Computed values

According to DFT (PBEsol), Zr4PtCu [#97] (biaxially strained by +2% in the (100) plane) has an average DOS within approximately ±0.2 eV of the Fermi level of 1.092 states/eV per atom, an E(ε) − E(0) of 6.524 meV atom⁻¹ and an average of the two in-plane principal stresses (tension taken as positive) of 2.634 GPa.